## Sr3FeTiO7 in I4mm
r2SCAN+U results
remark: has imaginary modes; may be too low, without LO-TO splitting
max. phonon frequency: 827 cm-1